Simulation summary

Q: What does WC give for Li2HfSSe2 (C2/m)?
A: The energy of formation is -1.32 eV per atom.

Task: estimate the PET-OMat-S (machine-learned potential) result for rhombohedral Y₄SrS₅ (R3̄m).
Answer: volume 22.2 Å³ per atom

Task: estimate the PET-MAD-S 1.6 (machine-learned potential) result for Sr2LuInTe4 (P2/m).
Answer: volume 34.4 Å³ per atom

Q: What does DFT-r2SCAN give for MnRh5Ga6 (Immm)?
A: The density of states within about 0.4 eV of the Fermi level is 0.327 states/eV per atom.

Q: What does DFT-PBEsol give for trigonal NaGeBiTe₃ (P3m1) (uniaxial [0001] strain of +2%)?
A: The volume is 30.1 Å³ per atom.

Task: estimate the DFT-PBEsol result for tetragonal SnRh₂U₂ (P4/mbm).
Answer: net moment 0.45 μB per atom

Q: What does DFT-r2SCAN give for Ca2Co2Cu (Immm) (remark: doubtful: the cell isn't fully relaxed)?
A: The volume is 19.2 Å³ per atom.

Q: What does rVV10 give for rhombohedral Sn₂Te₃ (R3̄m)?
A: The volume is 33.7 Å³ per atom.